First-principles data

At the PBE level, Ta replacing Hf (Ta_{Hf}) in tetragonal HfZrO₄ [P-4m2] (on 1 of 4 sublattice sites) (remark: doubtful: it includes the strain energy of another functional's geometry) shows a substitution energy of 3.66 eV. According to PET-MAD-S 1.6 (machine-learned potential), tetragonal ScInAlN₃ [I4mm] has a V/N of 10.9 A^3/atom. According to PBEsol, a (100)-oriented orthorhombic WMoN₂ surface [Imm2] (film thickness 5.7 Å) (remark: doubtful: it includes the strain energy of another functional's geometry) has a surface energy of 2.31 J/m². According to WC, a neutral Ir vacancy (V_{Ir}) in C15 YIr₂ [Fd-3m] (supercell of 24 atoms) has a N(E) within ~0.4 eV of EF of 0.739 states/eV per atom. At the LDA level, a neutral Ge vacancy (site 2 of 2) in Ge2SbAsTe5 [P3m1] (36-atom cell, from the pure elements) (remark: doubtful: it includes the strain energy of another functional's geometry) shows a defect formation enthalpy ΔHf of 0.65 eV. At the LDA level, a neutral Se vacancy (V_{Se}) (site 2 of 3) in trigonal W₂SSe₃ [P3m1] (vs. pure elements, 24 atoms/cell) (remark: doubtful: it includes the strain energy of another functional's geometry) shows a defect formation enthalpy ΔHf of 3.35 eV. According to optB88-vdW, a (001)-oriented C49-TiSi₂ surface (film thickness 8.9 Å) has a calculated bandgap of 0.00 eV. Measurements on bulk TiSi2 (C49, Cmcm) find a band gap of 0 eV (metallic, no gap). At the LDA level, a (110)-oriented cubic PbTe surface [Fm-3m] (film thickness 9.0 Å) shows a mean nearest-neighbour distance of 3.011 Å, a slab thickness between the outermost nuclei of 6.999 Å and a minimum atomic pair distance r_min of 3.005 Å.